Calculated properties

CaCo₃Si₂ (Imma) by DFT-r2SCAN -> magnetic moment per atom 0.0 Bohr magnetons per atom
BeCo₃W₂ (Cmcm), NSP calculation by DFT-r2SCAN -> shear modulus μ 144 GPa, modulus of elasticity 372 GPa
B₃Co₃Ti₂V (Amm2) by DFT-r2SCAN -> density ρ 6.58 g/cm³, signed distance to the hull of all other phases (positive above) 12 meV per atom, cohesive energy (E_coh) 5.85 eV atom⁻¹, DOS at EF 0.19 per eV per atom
Pd₂Zn (Pnma) by DFT-r2SCAN -> mean atomic volume 14 Å3/atom